{"formula": "SnO2 (P42/mnm) heavily doped with As to 1.1×10²¹ cm⁻³ (4.17% substitution of Sn)", "case": "neutral dopants on a regular lattice, r2SCAN cell of the dopant-free crystal, SOC off", "xc": "LAK on r²SCAN geometries", "remark": "not checked against measurements", "fraction of spectral weight remaining in the unfolded band at the Fermi surface (FS) [%]": 65, "proportion of the band's wavefunction weight on As sites at E = E_F [%]": 15, "pre-doping band weight on the replaced atom at E_F [%]": 2.3}
{"formula": "SiGe (F-43m) at 6.25% Tl occupancy of the Ge site (1.5×10²¹ Tl atoms per cm³)", "case": "ordered alloy, periodic dopants in charge state q = 0, undoped lattice parameters from r2SCAN, w/o SOC", "xc": "HSE06 on r²SCAN geometries", "remark": "not checked against measurements", "fraction of spectral weight remaining in the unfolded band at the Fermi surface (FS) [%]": 67, "proportion of the band's wavefunction weight on Tl sites at E = E_F [%]": 11, "pre-doping band weight on the replaced atom at E_F [%]": 3.7}
{"formula": "SiC (polytype 3C, space group F-43m, dopant Bi, C-site dopant occupancy 6.25%, concentration 3.0×10²¹ cm⁻³)", "case": "neutral dopants on a regular lattice, r2SCAN cell of the dopant-free crystal, SOC off", "xc": "TASK on r²SCAN geometries", "remark": "not checked against measurements", "fraction of spectral weight remaining in the unfolded band at the Fermi surface (FS) [%]": 61, "proportion of the band's wavefunction weight on Bi sites at E = E_F [%]": 9.7, "pre-doping band weight on the replaced atom at E_F [%]": 1.6}
{"formula": "SiGe (F-43m) at 6.25% Tl occupancy of the Si site (1.5×10²¹ Tl atoms per cm³)", "case": "ordered alloy, periodic dopants in charge state q = 0, undoped lattice parameters from r2SCAN, w/o SOC", "xc": "LAK on r²SCAN geometries", "remark": "not checked against measurements", "fraction of spectral weight remaining in the unfolded band at the Fermi surface (FS) [%]": 58, "proportion of the band's wavefunction weight on Tl sites at E = E_F [%]": 12, "pre-doping band weight on the replaced atom at E_F [%]": 2.6}
{"formula": "SnO2 (P42/mnm) heavily doped with As to 1.7×10²¹ cm⁻³ (6.25% substitution of Sn)", "case": "neutral dopants on a regular lattice, r2SCAN cell of the dopant-free crystal, SOC off", "xc": "DFT (r2SCAN)", "remark": "not checked against measurements", "fraction of spectral weight remaining in the unfolded band at the Fermi surface (FS) [%]": 57, "proportion of the band's wavefunction weight on As sites at E = E_F [%]": 19, "pre-doping band weight on the replaced atom at E_F [%]": 3.2}
{"formula": "2H polytype of MoS2 (P63/mmc) with arsenic replacing 6.25% of the sulfur (2.3×10²¹ dopant atoms per cm³)", "case": "bulk layered structure, periodically repeated neutral impurities, r2SCAN+rVV10 lattice of the pure host, spin-orbit coupling not included", "xc": "HSE06 on r²SCAN+rVV10 geometries", "remark": "not checked against measurements; the band is ill-defined at some k-points", "fraction of spectral weight remaining in the unfolded band at the Fermi surface (FS) [%]": 64, "proportion of the band's wavefunction weight on As sites at E = E_F [%]": 8.0, "pre-doping band weight on the replaced atom at E_F [%]": 2.4}
{"formula": "heavily doped InP (F-43m) with 1.56% substitution of P by Si ([Si] = 3.1×10²⁰ cm⁻³)", "case": "periodic doping, neutral charge state, lattice vectors held at pristine r2SCAN+rVV10 values, SOC off", "xc": "LAK on r²SCAN geometries", "remark": "not checked against measurements", "fraction of spectral weight remaining in the unfolded band at the Fermi surface (FS) [%]": 69, "proportion of the band's wavefunction weight on Si sites at E = E_F [%]": 7.7, "pre-doping band weight on the replaced atom at E_F [%]": 1.2}
{"formula": "2H-MoSe2 (P63/mmc) with a substitutional Br_Se density of 5.0×10²⁰ cm⁻³ (1.56% of the Se sublattice)", "case": "bulk layered structure, periodically repeated neutral impurities, r2SCAN+rVV10 lattice of the pure host, spin-orbit coupling not included", "xc": "r²SCAN on r²SCAN+rVV10 geometries", "remark": "not checked against measurements", "fraction of spectral weight remaining in the unfolded band at the Fermi surface (FS) [%]": 60, "proportion of the band's wavefunction weight on Br sites at E = E_F [%]": 3.3, "pre-doping band weight on the replaced atom at E_F [%]": 0.3}